First-principles data

- monoclinic ordered LiAlS1.5Se0.5 [C2, monoclinic]: rVV10 (remark: doubtful) direction-averaged hole mass m_h (harmonic mean) 0.735 mₑ
- monoclinic ordered Hf0.5Ti0.5Te2 [P2/m, monoclinic], 1.5 GPa: r²SCAN+rVV10 DOS near E_F (about ±0.2 eV) 0.327 states/eV per atom
- orthorhombic RhIr2Ta3Zr6 [Cmmm, orthorhombic], +2.25% (100) biaxial strain, out-of-plane dimension fixed: SG4 DOS near E_F (about ±0.4 eV) 0.927 states/eV per atom, energy relative to the unstrained structure 20.12 meV per atom, mean in-plane normal stress in the tension-positive convention 7.460 GPa
- orthorhombic ordered Ga0.2In0.8P0.4As0.6 [Imm2, orthorhombic]: PBEsol Hill-averaged shear modulus G_H 30.77 GPa, aggregate Young's modulus Y (VRH) 79.20 GPa, Poisson's ratio ν_H in the Hill approximation 0.287, Vickers hardness H_V from an empirical formula 4.647 GPa, polycrystalline longitudinal sound velocity 4.437 km/s, isotropic aggregate V_S 2.425 km/s
- tetragonal VAuBeO4 [I-4, tetragonal], cell parameters taken from BeAgVO4: LDA calculated direct gap E_g,dir 0.877 eV
- rhombohedral Al2GaBP4 [R3m, rhombohedral], +2.4% (0001) biaxial strain, out-of-plane dimension fixed: r2SCAN calculated E_g 1.04 eV
- cubic CdAu2Ce [Fm-3m, cubic]: PBEsol crystal density 12.65 g/cm³, average distance from each atom to its closest neighbor 3.021 Å, a 6.976 Å, Cd-site bond length averaged over the 8 nearest neighbours 3.021 Å
- tetragonal AgLaSr2F8 [I4/mmm, tetragonal]: RS-DDH calculated direct gap E_g,dir 7.974 eV